First-principles data

| crystal | case | theory | result |
|---|---|---|---|
| C6H6 adsorbed on Ru/Si-terminated CsCl-type RuSi(110) precovered with 14.4 Si per nm² | lateral cell area: 0.97 nm² | rev-vdW-DF2 | C–C bond length in the adsorbate 1.40 angstrom |
| Ni(CH3N(CH2)CH2CH2N(CH3)CH3)Cl2 adsorbed on Al-terminated NiAl(100) | - | rev-vdW-DF2 | C–C bond length in the adsorbate 1.52 angstrom; r(Ni–N) within the adsorbate 2.16 angstrom; longest nickel-chlorine bond length in the adsorbate 2.58 angstrom |